DFT results

Compound & Space group & Case & Functional & Energy relative to the unstrained cell [meV/atom] & Mean in-plane stress, positive in tension [GPa] \\
\hline
BeLiVO4 & I-4 & +2.25% biaxial strain in the (100) plane & DFT (r2SCAN) & 4.385 & 2.793 \\